Calculated properties

Calculations on tetragonal Ti3Co2Ag (P4/mmm) with r2SCAN yield a spectral reflectance R(λ) at 450 nm of 51 %, a spectral reflectance R(λ) at 550 nm of 43 %, a spectral reflectance R(λ) at 633 nm of 48 % and a spectral reflectance R(λ) at 650 nm of 49 %. With r2SCAN, we obtain for Sc3AuZn8 (R3m) a spectral reflectance R(λ) at 450 nm of 53 %, a spectral reflectance R(λ) at 550 nm of 57 %, a spectral reflectance R(λ) at 633 nm of 62 % and a spectral reflectance R(λ) at 650 nm of 63 %.